Calculated properties

SiBCN (amorphous, 8 at% H, model formula Si28B24N54C8H10), reaction Si-C + CH3OH → Si-OCH3 + H-C of one molecule with one Si-C bond, for one representative 1.9 Å Si–C bond, attacked Si coordinated by 3 N and 1 C, leaving C by 2 B and 2 Si, at 99°, 107° and 119° to the breaking bond
functional: transition-state theory on r2SCAN+rVV10
remark: not checked against measurements; the glass is a bond-switching model; other bonds change too; this glass's gap and easiest reactions may be those of defects; the highest of 2 saddles; includes the molecule's move from another atom, where it may react more easily; no tunnelling or back reaction
common logarithm of the rate constant in s⁻¹ at T = 400 °C, given a molecule neighboring the bond: -41.6
common logarithm of the rate constant in s⁻¹ at T = 900 °C, given a molecule neighboring the bond: -18.7

inward diffusion of sulfur at the Si-terminated (021) surface of C49 TiSi2, axes a < c < b, 1.2 S atoms/nm², from its most stable site up to 2.37 Å deep to that 2.37 to 4.73 Å deep
functional: r2SCAN+rVV10 + harmonic transition-state theory on rescaled rev-vdW-DF2 geometries and vibrations
remark: not checked against measurements; the real surface would probably be partly covered by its own adatoms; a host atom moved far off its site; metastable, as a structure with a displaced host atom lies over 1 eV lower
log10 of the rate coefficient in 1/s at 200 °C: -20.8
log10 of the rate coefficient in 1/s at 300 °C: -15.0
log10 of the rate coefficient in 1/s at 400 °C: -10.9

HfAl2O5 (amorphous), reaction Al-O + H2 → Al-H + H-O of one molecule with one Al-O bond, one bond selected for low product energy, r = 1.73 Å, CN(attacked Al) = 4 O, CN(leaving O) = 3 Al, angles to the bond at the leaving atom 116° and 125°
functional: transition-state theory on r2SCAN+rVV10
remark: not checked against measurements; a learned potential made the glass; may be several orders of magnitude too high; the search is unsure in glasses with a metal; the attacked bond doesn't fully break; no tunnelling or back reaction
common logarithm of the rate constant in s⁻¹ at T = 25 °C, given a molecule neighboring the bond: -3.1
log₁₀ of the pseudo-first-order rate constant per bond in s⁻¹, in equilibrium with gas at 1 bar and 25 °C: -18.8

inward diffusion of carbon at the Al-terminated (110) face of γ-TiAl, indices of the four-atom cell, 1.5 C atoms/nm², from its most stable site on the surface to that up to 2.15 Å deep
functional: r2SCAN+rVV10 + harmonic transition-state theory on rescaled rev-vdW-DF2 geometries and vibrations
remark: not checked against measurements; the slab may have a lower magnetic state
log10 of the rate coefficient in 1/s at 200 °C: -2.7
log10 of the rate coefficient in 1/s at 300 °C: 0.1
log10 of the rate coefficient in 1/s at 400 °C: 2.0

outward diffusion of Cl at the Si/Ti-terminated Ti5Si3(0001) surface, 2.1 Cl atoms/nm², from its most stable site 2.15 to 4.3 Å deep to that up to 2.15 Å deep
functional: BEEF-vdW + harmonic transition-state theory on rescaled rev-vdW-DF2 geometries and vibrations
remark: not checked against measurements
log10 of the rate coefficient in 1/s at 200 °C: -21.3
log10 of the rate coefficient in 1/s at 300 °C: -15.4
log10 of the rate coefficient in 1/s at 400 °C: -11.2

outward hopping of C at the Al termination of Al3Ti(110), 1.4 C atoms/nm², from the most stable subsurface site within 2.15 Å of the surface to the most stable surface site
functional: rev-vdW-DF2 + harmonic transition-state theory
remark: not checked against measurements
log10 of the rate coefficient in 1/s at 200 °C: -3.2
log10 of the rate coefficient in 1/s at 300 °C: -0.3
log10 of the rate coefficient in 1/s at 400 °C: 1.7

inward diffusion of S at the stepped Mo(321) surface, 1.8 S atoms/nm², from its most stable site on the surface to that 2.15 to 4.3 Å deep
functional: rev-vdW-DF2 + harmonic transition-state theory
remark: not checked against measurements; rough, as the saddle is mainly a motion of other atoms; the saddle leads to a state with a displaced host atom
log10 of the rate coefficient in 1/s at 200 °C: -57.6
log10 of the rate coefficient in 1/s at 300 °C: -45.4
log10 of the rate coefficient in 1/s at 400 °C: -36.8

outward F diffusion at the Ni-terminated (100) surface of δ-Ni2Si, axes b < a < c, 1.9 F atoms/nm², from its most stable site up to 2.15 Å deep to that on the surface
functional: r2SCAN+rVV10 + harmonic transition-state theory on rescaled rev-vdW-DF2 geometries and vibrations
remark: not checked against measurements; rough, as the saddle is mainly a motion of other atoms; the saddle leads to a state with a displaced host atom
log10 of the rate coefficient in 1/s at 200 °C: 8.6
log10 of the rate coefficient in 1/s at 300 °C: 9.3
log10 of the rate coefficient in 1/s at 400 °C: 9.9

As2Se3 (amorphous), reaction As-As + H2 → As-H + H-As of one molecule with one As-As bond, at one 2.54 Å bond picked for a low product, with the attacked As bonded to 2 Se and 1 As, and the leaving As to 2 Se and 1 As at angles of 84° and 114° to the bond
functional: transition-state theory on r2SCAN+rVV10
remark: not checked against measurements; a learned potential made the glass; may be several orders of magnitude too high; rough, as the saddle's unstable mode wasn't resolved; a higher saddle may lie on the way; no tunnelling or back reaction
common logarithm of the rate constant in s⁻¹ at T = 25 °C, given a molecule neighboring the bond: -17.5
log₁₀ of the pseudo-first-order rate constant per bond in s⁻¹, in equilibrium with gas at 1 bar and 25 °C: -24.5

outward diffusion of F at the Cu(100) surface, 1.7 F atoms/nm², from its most stable site 2.15 to 4.3 Å deep to that on the surface
functional: rev-vdW-DF2 + harmonic transition-state theory
remark: not checked against measurements; a lower route may have been missed; the saddle leads to a state with a displaced host atom
log10 of the rate coefficient in 1/s at 200 °C: 12.8
log10 of the rate coefficient in 1/s at 300 °C: 12.8
log10 of the rate coefficient in 1/s at 400 °C: 12.9

glassy SiO_x at x = 1.75 (Si40O70 structural model), reaction Si-Si + HCl → Si-Cl + H-Si of one molecule with one Si-Si bond, one 2.3 Å Si–Si bond chosen for a low-energy product, attacked Si bonded to 3 O and 1 Si, leaving Si bonded to 3 O and 1 Si at 110°, 110° and 111° to the bond
functional: transition-state theory on r2SCAN+rVV10
remark: not checked against measurements; the glass is a bond-switching model; other bonds change too; may be several orders of magnitude too high; the highest of 2 saddles; no tunnelling or back reaction
common logarithm of the rate constant in s⁻¹ at T = 25 °C, given a molecule neighboring the bond: -27.4
log₁₀ of the pseudo-first-order rate constant per bond in s⁻¹, in equilibrium with gas at 1 bar and 25 °C: -27.5

outward diffusion of N at the stepped Rh(211) surface, the most weakly bound atom of an adsorbed layer of 9.9 N atoms/nm² (7 per cell), with the others left on the surface, from its most stable site 2.15 to 4.3 Å deep to that up to 2.15 Å deep
functional: rev-vdW-DF2 + harmonic transition-state theory
remark: not checked against measurements; metastable, as a structure with another adatom moved lies lower; a whole plane shifted sideways, so it may depend on the slab's size
log10 of the rate coefficient in 1/s at 200 °C: 3.2
log10 of the rate coefficient in 1/s at 300 °C: 4.9
log10 of the rate coefficient in 1/s at 400 °C: 6.1

amorphous Zn2SiO4, reaction Zn-O + H2 → Zn-H + H-O of one molecule with one Zn-O bond, at one 3.4 Å bond picked for a low transition state, with the attacked Zn bonded to 3 O, and the leaving O to 1 Si and 1 Zn at angles of 107° and 120° to the bond
functional: transition-state theory on r2SCAN+rVV10
remark: not checked against measurements; a learned potential made the glass; other bonds change too; the search is unsure in glasses with a metal; reducing the cations instead may be far more favourable; the attacked bond doesn't fully break; no tunnelling or back reaction
common logarithm of the rate constant in s⁻¹ at T = 400 °C, given a molecule neighboring the bond: 11.6
common logarithm of the rate constant in s⁻¹ at T = 900 °C, given a molecule neighboring the bond: 11.7

H diffusion toward the bulk at the Ru(10-11) surface, 1.5 H atoms per nm², from the lowest-energy adsorption site to the lowest-energy subsurface site at depth ≤ 2.15 Å, without tunneling
functional: RPBE + harmonic transition-state theory on rescaled rev-vdW-DF2 geometries and vibrations
remark: the same calculation in rev-vdW-DF2 missed its lab check
log10 of the rate coefficient in 1/s at 200 °C: -3.6
log10 of the rate coefficient in 1/s at 300 °C: -0.7
log10 of the rate coefficient in 1/s at 400 °C: 1.3

outward hopping of B at the Sc termination of ScSi(010), lattice axes ordered c < a < b, 1.7 B/nm², outward from the preferred site in the top 2.15 Å to the preferred surface site
functional: rev-vdW-DF2 + harmonic transition-state theory
remark: not checked against measurements; run without spin, though it may be magnetic; metastable, as a structure with a displaced host atom lies over 1 eV lower
log10 of the rate coefficient in 1/s at 200 °C: 7.3
log10 of the rate coefficient in 1/s at 300 °C: 8.3
log10 of the rate coefficient in 1/s at 400 °C: 9.0

penetration of atomic oxygen into the silicon-terminated (021) surface of ZrSi2, axes c < a < b, the most weakly bound atom of an adsorbed layer of 9.8 O atoms/nm² (6 per cell), with the others left on the surface, from its most stable site up to 2.58 Å deep to that 2.58 to 5.16 Å deep
functional: r2SCAN+rVV10 + harmonic transition-state theory on rescaled rev-vdW-DF2 geometries and vibrations
remark: not checked against measurements; metastable, as a structure with a displaced host atom lies lower
log10 of the rate coefficient in 1/s at 200 °C: -15.3
log10 of the rate coefficient in 1/s at 300 °C: -10.4
log10 of the rate coefficient in 1/s at 400 °C: -7.0